| crystal | symmetry | case | theory | remark | result |
|---|---|---|---|---|---|
| Os2Gd | P6_3/mmc | (10-10) face, film 4.6 angstroms in thickness | DFT-PBEsol | - | mean nearest-neighbour (NN) spacing 2.660 angstrom; slab thickness between the outermost nuclei 3.335 angstrom; shortest interatomic distance 2.341 angstrom |
| Sn2Ge3C | Imm2 | (100) face, film 7.8 angstroms in thickness | DFT-r2SCAN | - | mean nearest-neighbour (NN) spacing 2.174 angstrom; slab thickness between the outermost nuclei 6.714 angstrom; shortest interatomic distance 1.875 angstrom |
| Ga2Cu2LaMg | P-3m1 | (10-10) face, film 11.0 angstroms in thickness | DFT-r2SCAN | - | mean nearest-neighbour (NN) spacing 2.594 angstrom; slab thickness between the outermost nuclei 9.686 angstrom; shortest interatomic distance 2.369 angstrom |
| SnNiTiS3 | P2_1/m | 2D sheet, layer count 2 | r²SCAN+rVV10 | - | mean nearest-neighbour (NN) spacing 2.364 angstrom; height difference Δz between the highest and lowest atoms 12.46 angstrom; average interlayer spacing 6.596 angstrom |
| ZnPd6Si | I4/mmm | (100) face, film 6.1 angstroms in thickness | DFT-r2SCAN | - | mean nearest-neighbour (NN) spacing 2.539 angstrom; slab thickness between the outermost nuclei 4.750 angstrom; shortest interatomic distance 2.387 angstrom |
| ZrTi2V2N5 | I4/mmm | (110) surface, 4.2 Å film | DFT-r2SCAN | - | mean nearest-neighbour (NN) spacing 2.045 angstrom; slab thickness between the outermost nuclei 2.420 angstrom; shortest interatomic distance 2.028 angstrom |
| Pt2CuGa | I4/mmm | (100) surface, 9.9 Å film | DFT-r2SCAN | - | mean nearest-neighbour (NN) spacing 2.597 angstrom; slab thickness between the outermost nuclei 8.289 angstrom; shortest interatomic distance 2.554 angstrom |
| WNbTa2C3 | R3m | (11-20) face, film 4.6 angstroms in thickness | DFT-r2SCAN | - | mean nearest-neighbour (NN) spacing 2.061 angstrom; slab thickness between the outermost nuclei 3.199 angstrom; shortest interatomic distance 2.008 angstrom |
| RhCaN | P4/mmm | (110) face, film 7.5 angstroms in thickness | DFT-r2SCAN | - | mean nearest-neighbour (NN) spacing 2.085 angstrom; slab thickness between the outermost nuclei 5.081 angstrom; shortest interatomic distance 1.872 angstrom |
| ordered TaW4.5Mo0.5 | - | slab model of the (10-10) surface, approximately 8 Å thick, {211} in cubic notation, with niobium replacing the outermost tungsten | DFT-PBEsol | - | mean nearest-neighbour (NN) spacing 2.662 angstrom; height difference Δz between the highest and lowest atoms 6.425 angstrom; separation between a replacement atom and the closest atom in the rest of the thin film 2.608 angstrom |
| WPd8 | I4/mmm | (110) surface, 11.6 Å film | DFT-r2SCAN | - | mean nearest-neighbour (NN) spacing 2.679 angstrom; slab thickness between the outermost nuclei 9.654 angstrom; shortest interatomic distance 2.652 angstrom |
| CuSr2O2ClI | I4mm | (100) face, film 5.9 angstroms in thickness | DFT-r2SCAN | - | mean nearest-neighbour (NN) spacing 2.397 angstrom; slab thickness between the outermost nuclei 5.503 angstrom; shortest interatomic distance 1.910 angstrom |
| NiIrY2 | P2_1/m | (010) face, film 4.1 angstroms in thickness | DFT-r2SCAN | - | mean nearest-neighbour (NN) spacing 2.532 angstrom; slab thickness between the outermost nuclei 2.021 angstrom; shortest interatomic distance 2.413 angstrom |
| Au2MnMg | P4/mmm | (110) face, film 9.1 angstroms in thickness | DFT-PBEsol | - | mean nearest-neighbour (NN) spacing 2.720 angstrom; slab thickness between the outermost nuclei 7.006 angstrom; shortest interatomic distance 2.673 angstrom |
| ordered Mg0.8Cd0.2Te | R3m | (11-20) face, film 6.8 angstroms in thickness | DFT-HSE06 | - | mean nearest-neighbour (NN) spacing 2.747 angstrom; slab thickness between the outermost nuclei 5.020 angstrom; shortest interatomic distance 2.720 angstrom |
| Co4VTi3 | P4/mmm | (110) face, film 8.3 angstroms in thickness | DFT-r2SCAN | doubtful | mean nearest-neighbour (NN) spacing 2.463 angstrom; slab thickness between the outermost nuclei 6.495 angstrom; shortest interatomic distance 2.396 angstrom |